Task: estimate the PBEsol with the coupling to phonons, with spin-orbit coupling result for ZrTaC2 [R-3m].
Answer: γ (with SOC) 4.08 mJ/(mol K²)

Task: estimate the PBEsol with the coupling to phonons, with spin-orbit coupling result for Bi2AsTe [R-3m].
Answer: γ (with SOC) 8.75 mJ/(mol K²)

Q: What does PBEsol with the coupling to phonons, with spin-orbit coupling give for BiSc2O2 [I4/mmm]?
A: The γ (with SOC) is 2.12 mJ/(mol K²).